DFT results

Formula; Symmetry; Method; Remark; Result
LuCuO3; Pnma; r2SCAN+U+rVV10; -; "largest atomic moment 0.86 μB; magnetisation 0.00 T"
Dy2Ni9Ga8; R-3m; DFT (r2SCAN); "4f moments left out; the magnetic order is undecided"; "largest atomic moment 0.12 μB; magnetisation 0.04 T; size of the spin polarisation at Fermi level 6 %; lead of parallel spins over the best other order 1 meV per magnetic atom"
Fe8Co7Ni; R3m; DFT (r2SCAN); -; "largest atomic moment 3.03 μB; magnetisation 2.33 T; size of the spin polarisation at Fermi level 6 %; lead of parallel spins over the best other order 103 meV per magnetic atom"
AgFeV2O7; P-1; r2SCAN+U; -; "largest atomic moment 3.98 μB; magnetisation 0.00 T; lead of parallel spins over the best other order -4 meV per magnetic atom"